crystal & space group & case & method & remark & electron effective mass [m_e] \\
\hline
YTaBr$_{7}$Cl & P1 & (100) in-plane biaxial strain of -1.2% & optB88-vdW & doubtful & 1.92 \\
MgSnS$_{2}$ & - & 2D form, uniaxial Δa/a$_{0}$ = +4%, with a the shortest lattice vector & PBE & - & 0.30 \\
BaSrMg$_{4}$Sb$_{4}$ & P-3m1 & lattice parameters set to BaSrMg$_{4}$Bi$_{4}$ values & GLLB-SC & - & 0.39 \\
cubic cesium lead tribromide & - & -1.5% strain applied along the [110] axis & LDA & doubtful: the result may have an error that comes from the set-up or the analysis & 0.19 \\
CsAu & Pm-3m & - & PBE & - & 0.27 \\
ordered SnS$_{1.25}$Se$_{0.75}$ & R3m & (0001) in-plane biaxial strain of -1.6% & PBE & - & 0.29 \\
tin monocarbide & P6$_{3}$mc & (0001) in-plane biaxial strain of +2% & GLLB-SC & - & 0.07 \\
B$_{4}$Sb$_{2}$AsP & P-42m & - & PBE+D3(BJ) & - & 0.31 \\
tetragonal barium dioxide & - & +1.8% shear, axes [001] and [100] & PBE & - & 0.59 \\
zirconium orthosilicate & P-6m2 & lattice parameters set to GeSiO$_{4}$ values & PBEsol & - & 0.68 \\
BaSrZrSnO$_{6}$ & Pmmm & - & rVV10+U & doubtful & 0.40 \\
ordered CdS$_{0.6}$Se$_{0.4}$ & R3m & at 2 GPa & PBEsol & - & 0.09 \\
GaFe$_{3}$O$_{6}$ & R3 & lattice parameters set to InFe$_{3}$O$_{6}$ values & PBE+U & doubtful & 3.71 \\
trinickel tellurate & R3 & (0001) in-plane biaxial strain of -1% & PBEsol & doubtful: the gap is so narrow that the bands may be inverted & 0.46 \\
NaLiH2 & P4/mmm & +1% biaxial strain in the (001) plane & PBE+D3(BJ) & - & 0.46 \\
SnZnS2 & Cm & - & r2SCAN+rVV10 & - & 0.27 \\